{"formula": "W2S3Se", "sg": "Imm2", "case": "neutral H interstitial, 24-atom cell", "xc": "HSE06+D3(BJ)", "calculated largest eigenvalue gap in the neighborhood of the Fermi level [eV]": 0.962, "calculated energy gap between occupied and unoccupied states [eV]": 0.000}
{"formula": "CoOsF₆", "sg": "R3̄", "case": "Cr_Co center, substitution level 1/4", "xc": "r2SCANh", "remark": "doubtful", "calculated largest eigenvalue gap in the neighborhood of the Fermi level [eV]": 0.407}
{"formula": "GaAlPSb", "sg": "P4̄m2", "case": "neutral Gaᵢ center, 32-atom supercell", "xc": "HSE06", "calculated largest eigenvalue gap in the neighborhood of the Fermi level [eV]": 0.709, "calculated energy gap between occupied and unoccupied states [eV]": 0.000}
{"formula": "HfTiGe₂O₈", "sg": "Pmmm", "xc": "r2SCANh", "calculated largest eigenvalue gap in the neighborhood of the Fermi level [eV]": 2.703, "calculated energy gap between occupied and unoccupied states [eV]": 2.703}
{"formula": "Ag2CdGeS4", "sg": "Pmn21", "case": "Ga substituting for Ag, 1 in 8", "experimental value": "undoped Ag2CdGeS4 (orthorhombic): band gap 2.32 eV", "xc": "evGW0@r2SCAN", "calculated largest eigenvalue gap in the neighborhood of the Fermi level [eV]": 1.779, "calculated energy gap between occupied and unoccupied states [eV]": 1.779}
{"formula": "Hg₃S₂Se", "sg": "Cm", "case": "neutral Vac_Se center, 36-atom supercell", "xc": "PBE0", "calculated largest eigenvalue gap in the neighborhood of the Fermi level [eV]": 1.869, "calculated energy gap between occupied and unoccupied states [eV]": 1.869}
{"formula": "Hg₂Zn₂S₃Se", "sg": "Pm", "xc": "evGW0@PBEsol", "calculated largest eigenvalue gap in the neighborhood of the Fermi level [eV]": 0.903, "calculated energy gap between occupied and unoccupied states [eV]": 0.903}
{"formula": "Ga₇AlSb₈", "sg": "Cm", "xc": "HSE06", "calculated largest eigenvalue gap in the neighborhood of the Fermi level [eV]": 0.846, "calculated energy gap between occupied and unoccupied states [eV]": 0.846}
{"formula": "Hf2SnSSe5", "sg": "P3m1", "xc": "DD-r2SCANH", "calculated largest eigenvalue gap in the neighborhood of the Fermi level [eV]": 1.297, "calculated energy gap between occupied and unoccupied states [eV]": 1.297}
{"formula": "MgZn₂S₃", "sg": "I4̄m2", "case": "neutral Sᵢ center, 30-atom supercell", "xc": "r²SCAN", "calculated largest eigenvalue gap in the neighborhood of the Fermi level [eV]": 3.006, "calculated energy gap between occupied and unoccupied states [eV]": 3.006}
{"formula": "rhombohedral perovskite LaGaO₃", "case": "P_O center, dopant: P, 4.17%", "experimental value": "undoped LaGaO3 (orthorhombic perovskite, Pnma): band gap 4.4 eV", "xc": "PBEsol", "calculated largest eigenvalue gap in the neighborhood of the Fermi level [eV]": 1.725}
{"formula": "titanite-type CaGe₂O₅", "sg": "C2/c", "case": "Cr_Ge center (6-fold site), substitution level 1/8", "xc": "PBEsol", "remark": "doubtful", "calculated largest eigenvalue gap in the neighborhood of the Fermi level [eV]": 0.971}